Simulation summary

| Compound | Space group | Method | Formation energy from the elements [eV per atom] |
|---|---|---|---|
| Tl2CuVCl6 | No. 164 | r²SCAN+U+rVV10 | -1.20 |